formula; space group; functional; result
La4RhPTe2; P2/m; r2SCAN+rVV10; "interband ε_2 at 0.5 eV 27; interband ε_2 at 0.75 eV 10; interband ε_2 at 1 eV 4.6; interband ε_2 at 1.25 eV 3.1; interband ε_2 at 1.5 eV 2.7; interband ε_2 at 2 eV 8.0"
RhRuO4; I41md; r²SCAN; "V_zz(Rh) -5.32 ×10²¹ V/m²; (V_xx − V_yy)/V_zz at the Rh site 0.77; V_zz(Ru) 13.7 ×10²¹ V/m²; (V_xx − V_yy)/V_zz at the Ru site 0.56; Ru quadrupolar coupling magnitude 152 MHz; position of the highest-frequency peak in the ruthenium NQR spectrum 43.2 MHz"
C15H11ClN4; P-1; r2SCAN+rVV10; "mean net atomic charge of C from Bader analysis 0.22 e; mean net atomic charge of H from Bader analysis 0.10 e; mean net atomic charge of N from Bader analysis -1.05 e; mean net atomic charge of Cl from Bader analysis -0.26 e"
Cu3GeS4; I-42m; r²SCAN; "interband ε_2 at 0.5 eV 16; interband ε_2 at 0.75 eV 4.5; interband ε_2 at 1 eV 2.3; interband ε_2 at 1.25 eV 1.1; interband ε_2 at 1.5 eV 0.77; interband ε_2 at 2 eV 1.3"
ScNbAs; Pnma; r²SCAN; atomic volume 18.3 A^3/atom
Ca2ScZrAs4; P2/m; r²SCAN; "C11 121 GPa; C12 39.0 GPa; C13 53.2 GPa; C22 122 GPa; C23 53.4 GPa; C33 112 GPa"
RbAgCl2; Cmcm; r2SCAN+rVV10; "average volume of rubidium atoms by Bader partitioning 27.4 Å³; average volume of silver atoms by Bader partitioning 23.4 Å³; average volume of chlorine atoms by Bader partitioning 31.7 Å³"
Sr2Ni3CuP4; P-4m2; r²SCAN; "d_NN(Ni–P) 2.29 Å; d_NN(Cu–P) 2.39 Å; d_NN(Sr–P) 3.10 Å"
Cs3InBi2; Ibam; r2SCAN+rVV10; calculated SOC-corrected minimum direct gap 0.26 eV
TiCrB3; Cmcm; r²SCAN; "V_zz(Ti) 1.35 ×10²¹ V/m²; (V_xx − V_yy)/V_zz at the Ti site 0.86; Ti quadrupolar coupling magnitude 8.09 MHz; position of the highest-frequency peak in the titanium NQR spectrum 1.60 MHz; V_zz(Cr) -2.67 ×10²¹ V/m²; (V_xx − V_yy)/V_zz at the Cr site 0.43"
FrMnF4; P4/n; r2SCAN+U; formation enthalpy -2.95 eV per atom
C8H24N6NiO4; P-1; r2SCAN+rVV10; "energy above the convex hull 228 meV/atom; cohesive energy per atom 4.05 eV per atom; mass density 1.61 g/cm³"
Ca3Zn9Al2; Immm; r²SCAN; "interband ε_2 at 0.5 eV 76; interband ε_2 at 0.75 eV 57; interband ε_2 at 1 eV 53; interband ε_2 at 1.25 eV 37; interband ε_2 at 1.5 eV 31; interband ε_2 at 2 eV 21"
HfPtSb; Pnma; HSE; calculated energy gap 0.00 eV
KTlSr2Br6; R3; r2SCAN+rVV10; "energy above the convex hull 59 meV/atom; cohesive energy per atom 3.60 eV per atom; mass density 3.94 g/cm³; SOC-corrected formation energy -1.978 eV per atom"
CaMgSnAs2; Cmc21; r2SCAN+rVV10; "average volume of calcium atoms by Bader partitioning 14.9 Å³; average volume of magnesium atoms by Bader partitioning 6.6 Å³; average volume of tin atoms by Bader partitioning 30.9 Å³; average volume of arsenic atoms by Bader partitioning 38.3 Å³"
CeMg3; Fm-3m; r²SCAN; "real dielectric function ε_1(633 nm) -5.0; imaginary part of the dielectric function at 633 nm 22"
LaZnGeO; P4/nmm; r²SCAN; "wavelength of the dip in reflectivity 720 nm; R at the reflectance dip 14 %"
YCu2Zn10; Fmmm; r²SCAN; "mean net atomic charge of Y from Bader analysis 1.63 e; mean net atomic charge of Cu from Bader analysis -0.30 e; mean net atomic charge of Zn from Bader analysis -0.10 e"
Ho4NiGa12; Im-3m; r²SCAN; "Ho 5d partial density of states at the Fermi level per eV per Ho atom 0.19; Ni 3d partial density of states at the Fermi level per eV per Ni atom 0.17; Ga 4s partial density of states at the Fermi level per eV per Ga atom 0.050; Ga 4p partial density of states at the Fermi level per eV per Ga atom 0.099"
Pa2MgSb2N2; C2/m; r²SCAN; atomic volume 20.3 A^3/atom
CrW3O12; P1; r²SCAN; "ratio of bulk to shear moduli (K/G) 1.08; speed of longitudinal sound waves 3.91 km/s; transverse sound velocity 2.52 km/s; average sound velocity 2.77 km/s; Debye characteristic temperature 352 K; κ_min 0.91 W/(m·K)"
EuRh3C; Pm-3m; r²SCAN; atomic volume 14.7 A^3/atom
La2PdPtZn; P21/m; r²SCAN; electronic density of states at the Fermi level N(E_F) 0.61 per eV per atom